Formula & Symmetry & Functional & Remark & Largest lasting moment of a d shell in the paramagnet [μB] & Largest instantaneous moment of a d shell [μB] \\
\hline
Heusler TiMnCo2 & - & PBEsol+DMFT & - & 3.522 & 3.682 \\
Au4Mn & C2/m & PBEsol+DMFT & not the ground state & 3.888 & 3.975 \\